DFT results

According to GGA-PBEsol, ordered In0.25Al0.5Ga0.25As0.75Sb0.25 in P1 (P1-type order, 54% pairs of dissimilar atoms) (remark: doubtful: it relaxed to a cell whose proportions differ from the given one's by over 8%) has an energy relative to the Cm order with 54% unlike pairs of -4.915 meV/atom. At the GGA-PBEsol level, ordered Ga0.5Al0.5BN2 in P1 (P1-type order, 54% pairs of dissimilar atoms) shows an energy relative to the Cm order with 54% unlike pairs of -45.78 meV/atom.